First-principles data

| compound | symmetry | functional | shear modulus [GPa] | Young's modulus [GPa] |
|---|---|---|---|---|
| monoclinic YSiTe<sub>3</sub> | No. 14 | r2SCAN+rVV10 | 18 | 47 |
| monoclinic Ti<sub>9</sub>C<sub>6</sub>Sb<sub>2</sub> | No. 12 | DFT (r2SCAN) | 98 | 243 |
| monoclinic Mn<sub>5</sub>Si | No. 12 | DFT (r2SCAN) | 81 | 196 |
| tetragonal Ga<sub>2</sub>ZnHf | No. 139 | DFT (r2SCAN) | 66 | 165 |
| monoclinic Hf<sub>11</sub>NiO<sub>24</sub> | No. 3 | DFT (r2SCAN) | 80 | 208 |
| tetragonal PtPd<sub>2</sub>Ta | No. 139 | DFT (LDA) | 111 | 294 |
| rhombohedral GaPtIrTa<sub>2</sub>Ge | No. 160 | DFT (r2SCAN) | 82 | 216 |
| hexagonal ZnBaSi | No. 194 | DFT (r2SCAN) | 35 | 84 |
| tetragonal FeLi<sub>2</sub>O<sub>2</sub> | No. 137 | r2SCAN+U | 39 | 102 |
| tetragonal TaHf<sub>2</sub>N<sub>2</sub> | No. 129 | DFT (r2SCAN) | 139 | 353 |
| cubic Rh<sub>7</sub>Lu<sub>4</sub>Ge<sub>6</sub> | No. 229 | DFT (r2SCAN) | 90 | 226 |
| Pd3AuBi2Sb6 | R-3 | DFT (r2SCAN) | 34 | 90 |
| hexagonal WHgSe<sub>2</sub> | No. 194 | r2SCAN+rVV10 | 21 | 54 |
| NiAs-type magnesium selenide | No. 194 | DFT (r2SCAN) | 37 | 94 |
| triclinic MoVAgTeO<sub>8</sub> | No. 2 | DFT (r2SCAN) | 13 | 34 |
| tetragonal Ga<sub>2</sub>Ir<sub>5</sub>Hf | No. 139 | DFT (r2SCAN) | 141 | 361 |
| fluorite-type Ga<sub>2</sub>Pt | - | DFT (r2SCAN) | 23.4 | 66.3 |
| tetragonal Nb<sub>2</sub>Hf<sub>3</sub>Sb<sub>3</sub> | No. 123 | DFT (r2SCAN) | 35 | 96 |
| tetragonal ScBiPbO<sub>6</sub> | No. 102 | r2SCAN+rVV10 | 70 | 184 |
| orthorhombic GaGd<sub>3</sub>O<sub>6</sub> | No. 36 | DFT (r2SCAN) | 62 | 163 |
| Pt2In3Pb | Pn-3m | DFT (PBEsol) | 28 | 75 |
| InAl2Sb3 | P-4m2 | r2SCAN+rVV10 | 28 | 72 |
| hexagonal IrW<sub>4</sub>C<sub>3</sub> | No. 187 | DFT (r2SCAN) | 246 | 608 |
| Sr21Sm2O24 | P2/m | DFT (r2SCAN) | 57 | 142 |